{"compound": "wurtzite ZnO", "space_group": "P63mc", "system": "interstitial N, charge +1, 2 unpaired electrons, no free-carrier scattering, 1e20 defects/cm³", "method": "PBEsol (partly with r²SCAN force constants) + T-matrix and Boltzmann transport", "remark": "the same calculation in r2SCAN missed its lab check on dopants that give free carriers; the defect's scattering is probably a little low; leaves out scattering by the defect's spin or reorientation; from a small supercell, whose images affect the defect strongly; the longest shear waves are probably too slow", "avg. phonon-defect relaxation rate 1/τ_def (f = 0.5 THz) [ns⁻¹]": 0.022, "avg. phonon-defect relaxation rate 1/τ_def (f = 1 THz) [ns⁻¹]": 0.31}
{"compound": "tetragonal InAlP2", "space_group": "P-4m2, No. 115", "system": "Ta interstitial", "method": "r²SCAN with HSE06 band edges", "remark": "a lower state may be missing; a charge may not be stable; a further charge may be stable", "minimum stable charge state [e]": -1}
{"compound": "CoSi2", "space_group": "Fm-3m", "system": "cleavage on the (211) plane, fluorite-type structure, cut between atomic planes 1.08 Å apart, with Co and Si outermost on both sides", "method": "r²SCAN", "broken-bond density [per nm²]": 46.3, "longitudinal elastic constant normal to the plane [GPa]": 319}
{"compound": "InAlP2 (P-4m2) at a substitutional Be doping level of 1.4×10²¹/cm³ (12.5% of Al positions)", "system": "ordered alloy, periodic array of neutral dopants, at the undoped r2SCAN lattice, no spin-orbit coupling", "method": "TASK on r²SCAN geometries", "remark": "the same calculation in HSE06 missed its lab check", "hole effective mass from the plasma frequency (undoped host in jellium, same p) [mₑ]": 0.684, "ħω_p (unscreened, undoped host with jellium background, equal hole density) [eV]": 1.66}
{"compound": "Ir atom dissolved interstitially in amorphous HfAl2O5", "system": "charge 0, mean over cells", "method": "r²SCAN", "remark": "a learned potential made the glass", "Bader charge on the iridium (Ir) atom at the migration transition state [e]": -0.17, "total magnetic moment at the transition state of migration [μ_B]": 1, "distance from Ir to its nearest atom at the transition state of migration [Å]": 1.99, "network deformation energy of the glass in the activated state of the diffusion hop [eV]": 2.65}
{"compound": "diamond-cubic germanium", "system": "substitutional S impurity paired with a substitutional Si impurity, at the measured lattice, charge +1, spin 1/2, about Cs symmetry, nucleus: Si with 1 S at 2.26 Å and 3 Ge at 2.39 to 2.43 Å, part of the defect, 4.2 Å from the atom with the most spin", "method": "r²SCAN on HSE06 geometries", "remark": "the isotropic part lacks core polarization", "A_iso(²⁹Si) [MHz]": -1.00, "²⁹Si dipolar hyperfine coupling T (A∥ = a_iso + 2T) [MHz]": -1.26}
{"compound": "amorphous indium gallium zinc oxide with an atomic ratio of In:Ga:Zn = 5:1:3", "system": "Zn atom (bonded to 4 O; 2.47 Å from the defect) at interstitial H (charge +1; as a hydroxyl; nearest metals Zn at 2.4 Å, Zn at 2.5 Å, Zn at 2.5 Å, In at 2.6 Å and In at 2.7 Å)", "method": "r²SCAN", "remark": "not checked against measurements; a learned potential made the glass; the structure isn't a minimum in HSE06; includes a lasting rearrangement of the glass; without the cell's charged background, about 0.2 eV higher per unit of positive charge; with the core hole its sign may differ", "ΔEB(Zn 1s, initial state) with respect to the pristine-film Zn average [eV]": -0.07, "initial-state zinc 1s core-electron binding energy minus that of the same atom without the defect [eV]": 0.04}
{"compound": "tetragonal titania", "space_group": "I41/amd, No. 141", "system": "anatase structure, in shear on (011) along [100], other stresses relaxed", "method": "GGA-PBEsol", "remark": "the same calculation in r2SCAN missed its lab check", "ideal shear strength τ_max (first peak of true stress vs. strain) [GPa]": 7.30}
{"compound": "one additional He atom incorporated in an amorphous Ti42Si8N50 matrix", "system": "mean over cells", "method": "r²SCAN on a learned potential's geometries", "remark": "a learned potential made the glass", "mean hop length along the easiest endless path [Å]": 2.0}
{"compound": "zincblende gallium(III) arsenide", "system": "Ag substituting for Ga, charge -1, spin 1/2, about C1 symmetry", "method": "r²SCAN on HSE06 geometries", "remark": "sensitive to the k-mesh", "integrated spin density summed over all Ag sites [electrons]": 0.13, "integrated spin density summed over all As sites [electrons]": 0.76, "integrated spin density summed over all Ga sites [electrons]": 0.11}
{"compound": "hexagonal lanthana", "space_group": "P-3m1, No. 164", "system": "N substituting for O paired with Y substituting for La, charge -1, on the O site with 6 La at 2.73 Å, atom: N with 1 Y at 2.60 Å, 5 La at 2.64 to 2.79 Å and 6 O at 3.10 to 3.23 Å, part of the defect", "method": "HSE06 ΔSCF on r²SCAN geometries", "remark": "such values missed their lab check", "N 1s core-level shift with respect to N_O in the -1 charge state [eV]": -0.07}
{"compound": "hydroxylated α-Al2O3(0001) (15.3 bridging OH/nm²)", "system": "Ga atom (bonded to 3 Br, and to O of the surface) of intact adsorbed GaBr3, coverage 0.73 per nm²", "method": "PBEsol ΔSCF on r²SCAN+rVV10 geometries", "remark": "not checked against measurements", "Ga 2p3/2 XPS peak shift in binding energy, referenced to Ga with 3 bonded Br neighbours in GaBr3 vapour [eV]": -2.65}
{"compound": "β-Si3N4 (0001) surface without adsorbates", "system": "surface N atom (bonded to 2 Si, and to Ga of the adsorbate; 0.3 Å below the adsorbate-free surface's top heavy atom; one of 3 alike) beside reacted GaEt3 (split into C2H5Ga (on N) and 2 × C2H5 (on Si)), coverage 0.67 per nm²", "method": "r²SCAN on r²SCAN+rVV10 geometries", "remark": "the surface is metastable, as it has a lower form; other products may be lower", "Q_Bader of N (ground state) [e]": -2.08, "net Bader charge of the core-ionized nitrogen atom, core-hole charge included [e]": -1.60, "range (max − min) of N 1s shifts over like atoms in the initial-state approximation [eV]": 0.34}
{"compound": "HfZrO4", "space_group": "Cmmm", "system": "Cu on Zr's site, with the pure elements as reservoirs", "method": "r²SCAN with HSE06 band edges", "remark": "not checked against measurements", "defect formation energy at mid-gap [eV]": 9.33, "favored charge state for the Fermi level at the gap center [e]": -2}
{"compound": "H2O adsorbed on Rh(111) precovered with 3.0 CH2CHCH2 per nm²", "system": "1.01 nm² cell", "method": "r²SCAN+rVV10//rev-vdW-DF2", "remark": "the same calculation in rev-vdW-DF2 missed its lab check on clean surfaces; the slab's lower magnetic state isn't used", "Ead (negative = bound) [eV]": -0.41}
{"compound": "vacant Si site on the (103) surface of C11b-phase MoSi2 with mixed Mo/Si termination", "system": "ideal cut", "method": "r²SCAN", "remark": "not checked against measurements; may include the magnetism of the slab's underside; uses lower magnetic states in which it wasn't relaxed; this ideal face wouldn't be stable in equilibrium", "Vineyard prefactor for hopping across [010] [THz]": 99, "absolute value of the imaginary vibrational frequency at the transition state, across [010] [THz]": 2.3}